Computed values

double perovskite Ba2ErSbO6 was studied in r2SCAN0 (remark: 4f moments left out), where its net moment equals 0.00 μB per atom. Within hybrid DFT (HSE06), BiInO4 (Cmmm) is found to have a net moment of 0.00 μB per atom.